We ran DFT-r2SCAN on TlGeSbI6 [P312] and found that its electron effective mass is 0.45 electron masses.

We ran MACE-MPA-0 (machine-learned potential) on V6PtCd [Pm-3] and found that its longitudinal speed of sound in a polycrystal is 5.042 km/s, its transverse speed of sound in a polycrystal is 2.408 km/s and its elastic Debye temperature is 330.0 K.

When Zr2PdSb3 [P-4m2] is calculated with SCAN, the density of states within about 0.2 eV of the Fermi level is 0.507 states/eV per atom.

When Ge3S5Se [Cm] is calculated with r2SCAN+D3(BJ), the lowest optical phonon at the zone centre (negative if imaginary) is 75.42 cm⁻¹.

We ran PET-OMat-S (machine-learned potential) on Ca6TiO8 [Fm-3m] and found that its longitudinal speed of sound in a polycrystal is 7.729 km/s, its transverse speed of sound in a polycrystal is 4.538 km/s and its elastic Debye temperature is 617.2 K.

We ran DFT-PBEsol on ZnBr3 [C2] (remark: doubtful) and found that its electron effective mass is 1.42 electron masses.

We ran optB88-vdW on ZrScAg8 [P4/m] and found that its volume is 18 Å³ per atom.

We ran DFT-HSE06 on Ba3HfZr2O9 [P-3m1] and found that its lowest optical phonon at the zone centre (negative if imaginary) is 85.78 cm⁻¹.

When Pb7C3 [Imm2] is calculated with SG4, the formation energy is 1.0 eV per atom.

We ran DFT-r2SCAN on ZrPd3Au2 [Cmmm] and found that its volume is 17 Å³ per atom.

We ran MACE-MPA-0+D3(BJ) (machine-learned potential) on Sn5PbSiO8 [Imm2] (remark: doubtful: the cell and its end members may not have kept one structure) and found that its energy of mixing from Sn6SiO8 and Pb6SiO8 in the F-43m structure is -5.737 meV/atom.

When L12 CrNi3 is calculated with DFT-HSE06 (remark: doubtful), the formation energy is 0.1 eV per atom.